{"formula": "orthorhombic RuRhAu2", "sg": "F222", "xc": "PET-OMat-S (machine-learned potential)", "V/N [Å^3/atom]": 15.8}